{"compound": "wet-etch step in which aqueous OH⁻ breaks the Si-O bond of the SiO2 cluster model Si(OSiH3)F2-OSiH3", "system": "extra explicit waters: 2, etchant: 1 M, mechanism: associative", "method": "PBE0-D3(BJ)/SMD//B3LYP-D4", "remark": "this method missed its lab check", "maximum Gibbs energy rise from the reactants or any minimum to a later transition state at 25 °C [kJ mol⁻¹]": 56.3, "log10 of the per-bond transition state theory rate in s⁻¹ at 25 °C in 1 M etchant": 2.9}
{"compound": "adlayer of acac on Al/Cu-terminated θ-CuAl2(101)", "system": "1.88 nm² cell, acac: acetylacetonate", "method": "r²SCAN+rVV10//rev-vdW-DF2", "remark": "not checked against measurements; the surface itself rearranges", "average formation energy ΔE_form per adsorbed species at 4.3 adsorbates/nm², with gaseous CH4, H2O and H2 as references [eV]": 4.73}
{"compound": "V_O near the orthorhombic Hf0.5Zr0.5O2(100)/amorphous Al2O3 interface", "system": "interface 2, 2.1 Å deep in orthorhombic Hf0.5Zr0.5O2, 1 bonds to Hf and 2 to Zr", "method": "HSE06", "remark": "one site in one model; a metastable level; this method missed its lab check", "(-1/-2) charge transition level above the VBM of amorphous Al2O3 [eV]": 4.53, "E_CBM(a-Al2O3) − ε(-1/-2) [eV]": 0.91}
{"compound": "Ga dangling-bond centre with two As and one O neighbours near the interface of Al2O3 and cation-terminated In0.5Ga0.5As(001)", "system": "0.5 Å into the In0.5Ga0.5As from interface 2, the lower cation-terminated (001) face of In0.5Ga0.5As against Al2O3, total charge 0, reaction: among the atoms of Ga-H + H′2, a step that breaks In-H and H-H and forms Ga-H, In-O and H-H", "method": "RPBE", "remark": "one path at one site in one model; a more direct path may be much lower; not checked against measurements", "energy of the transition state relative to the final state [eV]": 0.63}
{"compound": "hydroxylated anatase TiO2(001), with 4.7 terminal OH per nm²", "system": "N atom (in C6H16N, which has no bond to the surface; bonded to H and 3 C; donating an H bond to O) of reacted NEt3 (turned into C6H16N (with H from the slab, with no bond to the surface)), coverage 0.78 per nm²", "method": "PBEsol ΔSCF on r²SCAN+rVV10 geometries", "remark": "the real surface's full reconstruction is left out; other products may be lower", "N 1s core ionization energy (relative to the vacuum level of the surface with no adsorbate, calibrated using one experimental peak) [eV]": 407.26}
{"compound": "CH3-terminated Si(111)", "system": "one impact of a neutral 25 eV Ar atom, incident along the normal, on a line that passes 1.03 Å from H 2.3 Å above the top and 1.30 Å from H 2.3 Å above the top, slab at 0 K", "method": "r²SCAN molecular dynamics", "remark": "one trajectory, not a mean", "largest depth attained by Ar along the inward normal from the uppermost host atom (negative above it) [angstrom]": 2.28, "closest-approach distance r_min of the projectile to any carbon atom [angstrom]": 2.16, "closest-approach distance r_min of the projectile to any hydrogen atom [angstrom]": 1.64, "closest-approach distance r_min of the projectile to any silicon atom [angstrom]": 1.97, "maximum Si recoil energy in the slab [eV]": 1.26, "maximum C recoil energy in the slab [eV]": 2.39}
{"compound": "decomposition of SiH3N(CH3)2* to N(CH3)2* + SiH3* on C54-structured TiSi2(111) with Si termination and a precoverage of 10.3 Cl/nm²", "system": "surface cell area 1.36 nm²", "method": "RPBE//rev-vdW-DF2", "remark": "the layer has a lower arrangement that the search missed; the barrier may be too high, as the path starts above the reactants' lowest state; the surface itself rearranges; counts from the reactant's rearranged layer; the top may be too high, as its layer is in a higher form than the reactant's; may include a further rebuilding of the surface; DFT didn't follow the whole path", "energy of the activated complex relative to the reactant in the gas phase [eV]": 3.90}
{"compound": "•Si≡Si3 defect near the HfO2/Si(001) interface", "system": "0.7 Å into the Si from interface 2, the lower (001) face of Si against HfO2, total charge 0, reaction: Si-F + H2O → Si-OH + HF", "method": "r²SCAN", "remark": "one path at one site in one model; an end point may not be fully relaxed; more than one step, with one saddle converged; the path dips below its start; the path dips below its end; only H's modes are counted, with one too many at the saddle; not checked against measurements", "vibrational zero-point term in the forward activation barrier for ¹H [eV]": -0.092, "ΔZPE of the forward barrier for D [eV]": -0.065, "zero-point energy correction to the reverse barrier for hydrogen [eV]": -0.045, "zero-point shift of the backward barrier, ²H [eV]": -0.032, "zero-point vibrational energy (ZPVE) correction to the energy of reaction, with H [eV]": -0.047, "reaction-energy shift from zero-point motion for ²H [eV]": -0.033}
{"compound": "P-for-Ti substitution in amorphous TiB2", "system": "mean value over the sites sampled", "method": "r²SCAN", "remark": "not checked against measurements; a learned potential made the glass; some hops end in hardly any well; some hops differ from the host atom's; only 2 sites gave a value; sites were chosen for an easy hop of the host's atom", "E_a(vacancy hop) − E_a(Ti self-hop), from barrier difference minus vacancy binding [eV]": -1.17}
{"compound": "GaSb (gallium antimonide)", "system": "hydrogen–hydrogen complex (H_i–H_i), charge 0, C1 but nearly Cs symmetry, atom: one of the defect's two H, with 1 H as neighbours", "method": "r²SCAN", "largest wavenumber from the one-atom partial Hessian (rest of the lattice frozen) [cm-1]": 2931, "single-atom vibrational frequency along the axis of intermediate stiffness with all other atoms frozen [cm-1]": 442, "ν̃_E (softest axis, all other atoms fixed) [cm-1]": 391}
{"compound": "hydroxylated α-Al2O3(0001) slab carrying 15.3 bridging OH groups per square nanometre", "system": "reaction O-SiH(NMe2)2* + H2O → O-SiH(NMe2)(OH)* + HNMe2 (co-reactant's ligand exchange; following O-H* + SiH(NMe2)3 → O-SiH(NMe2)2* + HNMe2; the grafted Si is bonded to one O of the surface), 1.37 nm² supercell", "method": "transition-state theory on RPBE//r²SCAN+rVV10", "remark": "r2SCAN+rVV10 missed its lab check on barriers; a higher saddle may lie on the way", "log_10 k(300 °C) for barrier crossing by the adsorbed reactant (k in s⁻¹)": -4.2, "log_10 k(400 °C) for barrier crossing by the adsorbed reactant (k in s⁻¹)": -1.8}
{"compound": "bare (111)-oriented platinum surface", "system": "ordered monolayer of the amine C18H39N (R-NH2 → RNH2*, R = octadecyl)", "method": "optB88-vdW on rev-vdW-DF2 geometries", "remark": "this kind of calculation missed its lab check", "surface density that minimises the energy per adsorbed molecule (3.75, 4.28 and 5 compared) [molecules/nm²]": 3.75}
{"compound": "Mo/o-Hf0.5Zr0.5O2/Mo stack in short circuit ((001)-oriented Pca2_1 film, (110)-oriented metal)", "system": "8 cation planes thick, ordered alloy, bcc Mo strained to fit the film, abrupt single-domain model, polarization counted from cubic fluorite, with 1/6 O removed for each outermost cation at its top interface, polarized toward the top interface", "method": "LDA on r²SCAN+rVV10 geometries", "remark": "not checked against measurements", "normal component of the electric field within the film (negative if directed against the polarisation) [MV/cm]": 0.3}
{"compound": "amorphous In-Ga-Zn oxide (In:Ga:Zn = 2:3:1)", "system": "In atom (bonded to 5 O; 2.65 Å from the defect) at interstitial H (charge +1; as a hydroxyl; nearest metals Ga at 2.4 Å, Ga at 2.5 Å, In at 2.7 Å, Ga at 2.9 Å and Ga at 3.0 Å)", "method": "r²SCAN", "remark": "such values missed their lab check, which had only other elements; a learned potential made the glass", "¹¹⁵In nuclear quadrupole coupling constant (C_Q) [MHz]": 254, "quadrupole asymmetry parameter η": 0.88}
{"compound": "bare Cu(110)", "system": "band of the antisymmetric N-C stretch of CH3 bonded to N (mixed with the rock of CH3 bonded to N; one mode per cell) at the reacting site after the step SiMe3(NMe2) → SiMe3* + NMe2*, 1.1 nm² cell", "method": "rev-vdW-DF2", "remark": "the product may have lower forms", "avg. bond length (stretching bonds) [angstrom]": 1.467}
{"compound": "MgO (magnesium oxide)", "system": "substitutional mercury on the magnesium site, charge -1, spin 1/2, about Oh symmetry, nucleus: Mg with 6 O at 2.10 to 2.11 Å, 5.15 Å from the atom with the most spin, mean of 24 alike", "method": "DD-PBE0 on HSE06 geometries", "remark": "the isotropic part lacks core polarization", "isotropic hyperfine constant a(²⁵Mg) [MHz]": -0.39, "²⁵Mg axial hyperfine parameter b (A∥ = a + 2b) [MHz]": -0.03}
{"compound": "O-covered W(110) (0.50 ML, threefold sites, 2×1)", "system": "C atom (in CH3; bonded to 3 H, and to 3 W of the surface) of the adsorbed product of the step InMe3 → InMe2* + Me*, adsorbate coverage of 0.88 per nm²", "method": "r²SCAN ΔSCF on r²SCAN+rVV10 geometries", "remark": "not checked against measurements; the product may have lower forms", "C 1s CLS (ref.: C bonded to 3 H and In in InMe3 gas, WF of adsorbate-free surface added) [eV]": -0.33, "initial-state part of the C 1s shift (relative to C bonded to 3 H and In in gaseous InMe3, after adding the adsorbate-free surface's work function) [eV]": 2.22, "final-state (screening) part of the C 1s shift (relative to C bonded to 3 H and In in gaseous InMe3, after adding the adsorbate-free surface's work function) [eV]": -2.55}
{"compound": "amorphous indium gallium zinc oxide with an atomic ratio of In:Ga:Zn = 1:1:2", "system": "O atom (bonded to 1 In, 1 Ga and 2 Zn; 2.81 Å from the defect) at an O vacancy (charge 0; the missing O was bonded to 2 In, 1 Ga and 1 Zn; nearest metals Ga at 1.6 Å, In at 1.9 Å, Zn at 2.3 Å, In at 2.7 Å and Ga at 3.0 Å)", "method": "r²SCAN", "remark": "not checked against measurements; a learned potential made the glass; includes a lasting rearrangement of the glass; with the core hole its sign may differ", "O 1s binding energy shift in the initial-state approximation, relative to the O mean in the pristine film [eV]": 0.48, "O 1s BE shift (initial state only, same atom, defective minus pristine) [eV]": 0.10}
{"compound": "amorphous In-Ga-Zn oxide (In:Ga:Zn = 4:1:1)", "system": "In atom (with a share of the trapped electrons; neighbours O at 2.10, 2.16, 2.21 and 2.27 Å; nearest metal Ga at 2.73 Å; 1.8 Å from the defect) at an O vacancy (charge 0; the missing O was bonded to 2 In and 1 Ga; nearest metals Ga at 1.6 Å, In at 1.8 Å, In at 2.5 Å, In at 3.3 Å and In at 3.5 Å)", "method": "r²SCAN", "remark": "not checked against measurements; a learned potential made the glass; with the core hole its sign may differ", "In 1s binding energy shift in the initial-state approximation, relative to the In mean in the pristine film [eV]": 0.31, "In 1s BE shift (initial state only, same atom, defective minus pristine) [eV]": 0.27}
{"compound": "Ru(dmpd)2* → Ru(CH3C(CH2)CHC(CH2)CH2)(dmpd)* + H* on Ru(10-15) with 5.9 CO nm⁻² preadsorbed", "system": "1.69 nm² cell, dmpd: 2,4-dimethylpentadienyl", "method": "harmonic transition-state theory on RPBE//rev-vdW-DF2", "remark": "may be too fast, as any rise to the separated fragments isn't counted; the reactant is unbound in this method, so this means little", "log10 k_f(200 °C) in s⁻¹": 9.3, "log10 k_f(300 °C) in s⁻¹": 10.0, "log10 k_f(400 °C) in s⁻¹": 10.4}
{"compound": "dissociation of adsorbed Hf(NH3)Br4 into adsorbed Hf(NH2)Br4 and H on the Hf/N-terminated HfN(100) surface", "method": "rev-vdW-DF2", "remark": "this method puts whole depositions too far uphill", "reaction energy E_rxn, non-interacting separate adsorbates [eV]": -0.48}
{"compound": "α-cristobalite SiO2(101) with 4.9 ≡Si-OH per nm² (one OH per surface Si bearing it)", "system": "etch step (*NH)(*O)2SiF + HF(g) + NH3(g) → (*O)2SiF2···*NH2 + NH3(g) (HF adding across the Si-N back bond, with NH3 as the proton's relay; NH in place of one of the site's O neighbours), 1.63 nm² surface cell", "method": "transition-state theory on r²SCAN+rVV10", "remark": "this method missed its lab check on barriers; a higher saddle may lie on the way; the products lie above the transition state; the saddle covers only a later part of the step", "base-10 logarithm of the forward rate constant in s⁻¹ at 25 °C, with the adsorbed state as the initial state": 4.4, "base-10 logarithm of the forward rate constant in s⁻¹ at 250 °C, with the adsorbed state as the initial state": 7.9, "base-10 logarithm of the forward rate constant in s⁻¹ at 600 °C, with the adsorbed state as the initial state": 9.8}
{"compound": "a-GaZnO (Ga:Zn = 5:1)", "system": "O atom (of a hydroxyl; neighbours Ga at 1.99 Å (which has 5 O), Zn at 2.07 Å (5 O), Zn at 2.16 Å (3 O); H at 0.973 Å; 0.97 Å from the defect) at interstitial H (charge -1; as a hydroxyl; nearest metals Zn at 2.5 Å, Ga at 2.5 Å, Zn at 2.6 Å, Ga at 2.8 Å and Ga at 3.0 Å)", "method": "r²SCAN", "remark": "not checked against measurements; a learned potential made the glass; metals trap two of the electrons; without the cell's charged background, about 0.2 eV higher per unit of positive charge; with the core hole its sign may differ", "O 1s binding energy shift in the initial-state approximation, relative to the O mean in the pristine film [eV]": 0.52, "O 1s BE shift (initial state only, same atom, defective minus pristine) [eV]": 1.30}
{"compound": "the reaction Rh(acac)(cod)* → Rh(cod)* + acac* on Rh(111) precovered with 2.5 CH3 per nm²", "system": "1.57 nm² cell, acac: acetylacetonate, cod: 1,5-cyclooctadiene", "method": "rev-vdW-DF2", "remark": "this method missed its lab check on clean surfaces' barriers; the layer rearranges into a higher form than its reference, and a lower one may exist; the search may have missed a lower arrangement of the layer; DFT didn't follow the whole path; the clean surface's value is doubtful", "change in apparent activation energy relative to the clean surface, both measured from the gas phase [eV]": 0.31}